Formula & Symmetry & Case & Method & Remark & Result & observed \\
\hline
Ba₄PtP & P2/m & - & PET-OMat-S (machine-learned potential) & - & formation enthalpy -0.70 eV/atom & - \\
Ag4Si2TeSe5 & Cm & - & PET-MAD-S 1.6 (machine-learned potential) & - & mean atomic volume 25.6 Å³/atom & - \\
CaPdAgSi₂ & I4̄m2 & - & LAK & - & mean atomic volume 18.8 Å³/atom & - \\
CoAg₂Cu & P4/mmm & - & HSE06 & doubtful: it includes the strain energy of another functional's geometry & formation enthalpy 0.13 eV/atom & - \\
Pd₅SnP & P4/mmm & - & WC & - & theoretical band-gap energy 0.00 eV & - \\
BiOF & R3̄m & +4.5% shear strain between [1-100] and [0001] & HSE06+D3 & - & theoretical minimum direct band gap 4.465 eV; strain energy 3.348 meV atom⁻¹; shearing stress (τ) 1.512 GPa & unstrained BiOF (matlockite (PbFCl) type, P4/nmm): band gap = 3.6 eV \\
stannite Cu₂CdSnTe₄ & - & - & PBEsol & - & formation enthalpy -0.17 eV/atom & - \\
Mn₃AlB₄ & Pmmm & - & LDA & doubtful: it includes the strain energy of another functional's geometry & formation enthalpy -0.42 eV/atom & - \\
TaNb3Co4P4 & Pm & +4.5% shear strain between [100] and [001] & r²SCAN & - & strain energy 10.42 meV atom⁻¹; shearing stress (τ) 5.955 GPa & - \\
Ta₂SC & P6₃/mmc & - & PET-MAD-S 1.6 (machine-learned potential) & - & Voigt–Reuss–Hill shear modulus 101.5 GPa; isotropic Young's modulus in the Voigt–Reuss–Hill (VRH) scheme 258.9 GPa; C11 303.9 GPa; C12 90.69 GPa; C13 158.1 GPa; C33 327.0 GPa & - \\
ordered GeSe₀.₇₅Te₀.₂₅ & Pm & -0.8% uniaxial strain along [010] & evGW@r2SCAN & - & theoretical minimum direct band gap 1.269 eV & - \\
NpSO₅ & - & 2D sheet & HISS & - & net magnetization 0.14 Bohr magnetons per atom & - \\
ordered InP₀.₅As₀.₅ & P3̄m1 & P-3m1 order with 12% unlike pairs & SCAN+rVV10 & doubtful: it includes the strain energy of another functional's geometry & formation enthalpy -0.01 eV/atom & - \\
Mn2MoSeTe5 & Cm & - & rVV10 & doubtful & mean atomic volume 25.1 Å³/atom & - \\
NbAlF₃ & Pm3̄m & - & PBEsol & - & formation enthalpy -1.46 eV/atom & - \\
C₁₀H₄Br₄N₂ & Cc & - & r2SCAN+D3(BJ) & without LO-TO splitting & highest Γ-point phonon frequency 3211 cm⁻¹ & - \\